According to HSE06 on r²SCAN geometries, an O atom (bonded to 3 In; to 4 In without the defect; 1.90 Å from the defect) at an O vacancy (charge 0; the missing O was bonded to 3 In; nearest metals In at 1.9 Å, In at 2.0 Å, In at 2.3 Å, In at 2.5 Å and In at 3.4 Å) in amorphous-phase In2O3 (remark: such values missed their lab check; a learned potential made the glass; it may ionize in a larger cell; includes a lasting rearrangement of the glass) has a ¹⁷O quadrupole coupling C_Q (eQV_zz/h) of 5.32 MHz.